(2×2) phase of fcc-site O on Ir(111) at 1/4 ML coverage, surface Ir atom (bonded to 9 Ir, and to N of the adsorbate; 1.1 Å below the adsorbate-free surface's top heavy atom) beside intact adsorbed pyridine, surface coverage 0.98 nm⁻² | r2SCAN ΔSCF on r2SCAN+rVV10 geometries (remark: its lab check passed, but had no case like this; at best metastable, as a reacted form is lower) | Ir 4f7/2 core-level binding energy (CLBE, Fermi-level reference, aligned to one measured peak) 60.51 eV | EB(Ir 4f7/2) − EB(substrate Ir 4f7/2) -0.29 eV | Ir 4f7/2 core-level shift excluding final-state screening, relative to the same line of the substrate -0.42 eV | final-state contribution to the Ir 4f7/2 core-level shift relative to the substrate peak 0.13 eV